Calculated properties

We ran SevenNet-0 (machine-learned potential) on ordered Hf$_{0.5}$Zr$_{0.5}$WCr [Imm2] (remark: without LO-TO splitting) and found that its highest phonon wavenumber at q = 0 (without LO–TO splitting) is 198 cm-1.
When As1 Mn1 Pt1 [P4$_2$/mmc] is calculated with MACE-MPA-0 (machine-learned potential) (remark: without LO-TO splitting), the highest phonon wavenumber at q = 0 (without LO–TO splitting) is 230 cm-1.
We ran r²SCAN on Mg4HfZrO8 [C2/m] and found that its ⟨d⟩ from the Zr site to its 6 NNs is 2.100 Å.
We ran PBE+D3 on NaBiTeSe [P3m1] (P3m1 order with 33% unlike pairs) and found that its cell volume per atom is 37.6 Å³/atom.
We ran GGA-PBEsol on ordered In$_{0.5}$Al$_{0.5}$As$_{0.5}$Sb$_{0.5}$ [P3m1] (+0.75% isotropic strain within the (10$\bar{1}$0) plane) and found that its c lattice constant is 7.136 Å, its D$_{calc}$ is 4.869 g cm⁻³, its avg. NN distance r$_{NN}$ is 2.565 Å, its distance from antimony to the closest atom in its first coordination shell is 2.658 Å, its distance from Sb to its farthest first-shell neighbor is 2.834 Å and its ε$_⊥$ (normal to the (10$\bar{1}$0) plane) is -0.557 %.
We ran GGA-PBE on a 2D slab of Bi2 Ge1 Te4 and found that its ionization potential (IP) is 5.20 eV.
When a 2D slab of Bi1 Sb1 Te3 is calculated with r2SCAN+D3(BJ), the theoretical direct gap E$_g$,dir is 1.219 eV.
We ran r²SCAN on ordered SrZr$_{0.25}$Ti$_{0.75}$O$_3$ [Pmmm] and found that its cell volume per atom is 12.6 Å³/atom.